Calculations on intermetallic Cu₁₀AlZn₃Ga₂ (Amm2) with r²SCAN (remark: doubtful: it includes the strain energy of another functional's geometry) yield a ΔE_mix vs. I4/mmm Cu₅Zn₂Ga and I4/mmm Cu₅Al₂Ga of -1.560 meV/atom.